Computed values

crystal  case  functional  remark  Hf 4f7/2 binding energy (referenced to the vacuum level of the adsorbate-free surface, calibrated to one measured line) [eV]
F-terminated m-HfO2(-111) (18.3 F nm⁻²)  surface Hf atom (bonded to 4 F and 4 O; 2.2 Å below the adsorbate-free surface's top heavy atom; one of 2 alike) beside intact adsorbed pyridine, at a coverage of 0.76/nm²  r²SCAN ΔSCF on r²SCAN+rVV10 geometries  its lab check passed, but had no case like this; the surface is metastable, as it has a lower form; its calibration, in a metal, may not carry over; a bond of the surface opens; less sure for a transition metal in a compound  24.72